## La-Pd-Ag compound La$_4$Pd$_2$Ag$_5$ [P2/m], (100) surface plane, 14.8 Å thick
r2SCAN+SOC results
electronic DOS in a window of about ±0.2 eV centered on the Fermi energy: 0.773 states/eV per atom

## disilicon carbide [Cm], N incorporated on the C sublattice (site 3 of 4), N doping level: 25%
HISS results
electronic DOS in a window of about ±0.4 eV centered on the Fermi energy: 0.087 states/eV per atom